compound; symmetry; system; theory; result
Sn2Si6C7Ge; R3m; V_C^× (site 6 of 7), 48-atom simulation cell, with respect to the elemental phases; r2SCAN meta-GGA; ΔE_f 3.75 eV
Zr2Co2Al (100) surface; P4/mbm; film thickness 10.3 Å; r2SCAN+rVV10; electron work function 3.60 eV